{"formula": "gadolinium pyrosilicate (Gd2Si2O7)", "sg": "P41212", "case": "ion: Cu, by: interstitial, directions: 1", "xc": "r2SCAN (on a learned potential's structures, which DFT didn't relax again where its forces were small, with any size correction from that potential's own relaxations)", "migration energy E_m of Cu_i along the easiest route [eV]": 1.24}
{"formula": "Tm2O2Te", "sg": "I4/mmm", "case": "(001) slab, a different cut", "xc": "r²SCAN", "remark": "may be polar", "γ_surf [J m⁻²]": 1.67}
{"formula": "K2MgBr4", "sg": "Pbam", "xc": "r2SCAN+rVV10", "ρ [g/cm^3]": 3.24, "cohesive energy of the solid [eV/atom]": 3.22}
{"formula": "LuAg4Sc3S8", "sg": "P3m1", "xc": "HSE", "calculated E_g^SOC [eV]": 2.59}
{"formula": "SrNb2O4", "sg": "Pnma", "xc": "r²SCAN", "ρ [g/cm^3]": 6.52, "energy relative to the most stable decomposition products [meV atom⁻¹]": 280, "cohesive energy of the solid [eV/atom]": 6.33, "electronic DOS g(E_F) [per eV per atom]": 0.08}
{"formula": "SmIrIn", "sg": "P63mc", "xc": "r²SCAN", "bulk modulus B_0 [GPa]": 96}
{"formula": "Cu2CdSnSe2S2", "sg": "C2", "xc": "HSE", "formation energy per atom [eV/atom]": -0.52}
{"formula": "BaThPt4", "sg": "F-43m", "xc": "r²SCAN", "magnetic moment per atom [Bohr magnetons per atom]": 0.00}
{"formula": "Ni3Sb2Se", "sg": "Cmcm", "xc": "r2SCAN+rVV10", "bulk modulus B_0 [GPa]": 128}
{"formula": "Cu2ZrSiS5", "sg": "C2", "xc": "r²SCAN", "formation energy per atom [eV/atom]": -0.86}
{"formula": "NaB4N4H", "sg": "P21/c", "xc": "HSE", "calculated minimum vertical gap between the valence and conduction bands [eV]": 4.83}
{"formula": "anti-ReO3 copper nitride", "case": "element: H", "xc": "HSE", "avg. E_bind per interstitial H atom [eV]": -0.41, "volume expansion upon H insertion [%]": 5.9, "calculated bandgap of the H-filled structure [eV]": 0.41}
{"formula": "LiRh4InGa4", "sg": "P4/m", "case": "(100) slab", "xc": "r2SCAN+rVV10", "work function [eV]": 4.49}
{"formula": "TaIr7", "sg": "P4/mmm", "case": "nonmagnetic calculation", "xc": "r²SCAN", "calculated energy band gap [eV]": 0.00}
{"formula": "Tl2Ag7Zn16Al7Te32", "sg": "P-42m", "xc": "HSE", "V/N [A^3/atom]": 30.6}
{"formula": "chalcopyrite BeSiN2", "sg": "I-42d", "case": "interstitial Cu", "xc": "a hydrogen-like model (on r2SCAN's band mass)", "remark": "a hydrogen-like estimate", "donor ionisation energy (E_C − E_D) [eV]": 0.07}